Computed values

Calculations on PdPtB (space group Pmn2₁, #31) (SL with (m, n) = (1, 1)) with mBEEF yield a near-Fermi-level density of states (DOS, window half-width ≈ 0.4 eV) of 0.254 states/eV per atom.